* LaCr3As3 in Pnma: r2SCAN+rVV10 net magnetization 0.00 Bohr magnetons per atom
* rhombohedral PdHfF6 in R-3: DFT-r2SCAN incompressibility 13 GPa
* tetragonal dicopper selenide in P4_12_12: r2SCAN+rVV10 formation energy per atom -0.04 eV/atom; vs experiment: Cu2Se (phase not stated): formation enthalpy = -59.4 kJ/mol (298 K)
* triclinic CsK4BaMg8Ga8(NO)F48·2H2O in P1: DFT-r2SCAN atomic volume 13.9 Å3/atom